DFT results

Calculations on VNi3 (P63/mmc) with r2SCAN yield an incompressibility of 240 GPa. With r2SCAN, we obtain for orthorhombic FePd$_{6}$Au$_{5}$ (Cmmm, No. 65) an incompressibility of 168 GPa. With PET-OMAD-S (machine-learned potential), we obtain for orthorhombic PtCuAl$_{6}$ (Pmmm, No. 47) an incompressibility of 104 GPa. Calculations on monoclinic W$_{2}$Mo$_{3}$S$_{2}$Se$_{8}$ (Cm, No. 8) with PET-MAD-S 1.6+D3(BJ) (machine-learned potential) yield an incompressibility of 42 GPa. Calculations on Rb2Na2Pb4SbAs3 (Cm) with PET-MAD-S 1.6 (machine-learned potential) yield an incompressibility of 23 GPa. With EAM (force field), we obtain for orthorhombic Ni$_{2}$PtAgCu$_{4}$ (Pmm2, No. 25) an incompressibility of 109 GPa. Calculations on Zr3C (R-3m) with PBEsol yield an incompressibility of 115 GPa. Calculations on trigonal PoBiBr (P3m1, No. 156) with rVV10 yield an incompressibility of 28 GPa. Calculations on Cd3SnPb2As3Sb3 (Cm) with r2SCAN yield an incompressibility of 42 GPa. With r2SCAN, we obtain for tetragonal Fe$_{5}$Co$_{3}$Pd$_{2}$ (P4/mmm, No. 123) an incompressibility of 185 GPa. With MACE-MPA-0 (machine-learned potential), we obtain for monoclinic Ba$_{2}$IrRh$_{3}$Ga$_{10}$ (Cm, No. 8) an incompressibility of 50 GPa. Calculations on rhombohedral Mg$_{3}$WO$_{6}$ (R$\bar{3}$, No. 148) with PET-OMat-S (machine-learned potential) yield an incompressibility of 129 GPa. With PBEsol, we obtain for Ca4Cu (P-421c) an incompressibility of 23 GPa. With PBEsol, we obtain for rhombohedral Y$_{3}$Pd$_{2}$Al$_{7}$ (R$\bar{3}$m, No. 166) an incompressibility of 99 GPa. With MACE-MPA-0 (machine-learned potential), we obtain for rhombohedral V$_{3}$Cr$_{2}$Al$_{2}$ (R$\bar{3}$m, No. 166) an incompressibility of 148 GPa. Calculations on tetragonal SrAgGa$_{6}$ (P4/mmm, No. 123) with PBEsol yield an incompressibility of 63 GPa. With PET-OMat-S (machine-learned potential), we obtain for Co2AuCu3Sn6 (P312) an incompressibility of 88 GPa. With PET-OMat-S (machine-learned potential), we obtain for tetragonal WCo$_{2}$Ni (I4/mmm, No. 139) an incompressibility of 251 GPa. With PBEsol, we obtain for ZrAuGa (F-43m) an incompressibility of 130 GPa. With r2SCAN+rVV10, we obtain for monoclinic YGaCl$_{4}$ (C2/m, No. 12) an incompressibility of 16 GPa. Calculations on orthorhombic HgZn$_{2}$O$_{3}$ (Fdd2, No. 43) with SevenNet-0 (machine-learned potential) yield an incompressibility of 113 GPa. Calculations on cubic CsRbMnI$_{6}$ (F$\bar{4}$3m, No. 216) with PBEsol yield an incompressibility of 13 GPa. Calculations on tetragonal Sc$_{3}$HfCu$_{2}$ (P4mm, No. 99) with r2SCAN yield an incompressibility of 84 GPa. With HSE06, we obtain for tetragonal Ti$_{5}$CuNi$_{2}$ (I4/mmm, No. 139) an incompressibility of 141 GPa.